1. Sc₃Pd₂Mg₃Si [P-62m]: HSE06 calculated band gap 0.00 eV
2. LiMg₂NTe [P4/mmm]: HSE12 calculated band gap 2.15 eV
3. La₃Y₃Zn₃AlGa₂ [Imm2]: PBEsol calculated band gap 0.00 eV
4. Ta₈Al [I4/mmm], +1% biaxial strain in (001), no Poisson relaxation: HSE06 calculated band gap 0.00 eV
5. ZrSn₃S₇Se [P3m1], shear strain of +3.38% between the [11-20] and [1-100] directions: r2SCAN50 calculated band gap 3.69 eV
6. LaYCo [Immm], at 8 GPa: HSE06 calculated band gap 0.00 eV
7. H2SeCl [P1], at 4 GPa: r2SCAN0 calculated band gap 4.31 eV
8. ordered HgSe₀.₆₂₅Te₀.₃₇₅ [P3m1]: HISS calculated band gap 0.00 eV
9. Nb₅VMo₂ [C2]: HSE06 calculated band gap 0.00 eV
10. MgSc₂HfO₆ [R3]: LDA calculated band gap 4.46 eV
11. Mg₄LaY [F-43m]: WC calculated band gap 0.00 eV
12. Lu2O2Se [P-3m1], on the lattice of Y2O2Se: HSE06 calculated band gap 2.80 eV
13. Ba₂Zn₂OSe₂F₂ [I4/mmm]: WC calculated band gap 1.61 eV
14. Nb₂TiSiC₄ [P3m1], [11-20] axis strained uniaxially by +1.6%: HSE06 calculated band gap 0.00 eV
15. AuBS₂ [P2₁], at the lattice parameters of AgBS₂: GW (G0W0 from HSE06) calculated band gap 1.77 eV
16. AlLaNi2As2 [P-3m1]: r2SCAN+rVV10 calculated band gap 0.00 eV
17. ordered Zn₀.₈Hg₀.₂Te [R3m]: HSE06 calculated band gap 1.28 eV
18. Fr₂Rb₂CuAg₃Te₄ [Cm]: HSE06 calculated band gap 1.19 eV
19. ordered Sr₀.₅Ca₀.₅Te [R-3m]: HSE06 calculated band gap 2.39 eV
20. Li₂O [Fm-3m]: HSE06 calculated band gap 6.64 eV; vs expt.: band gap = 8.0 eV (single crystal)
21. HfZn₃ [Pm-3m]: HSE06 calculated band gap 0.00 eV
22. ZnSe [P3m1], on the lattice of ZnS: AK13 calculated band gap 3.41 eV; vs expt.: ZnSe (F-43m): band gap = 2.7 eV (p-type)
23. GdGaO3 [R3c]: HSE06 calculated band gap 5.59 eV
24. OsPdAs [F-43m]: r2SCAN+rVV10 calculated band gap 0.00 eV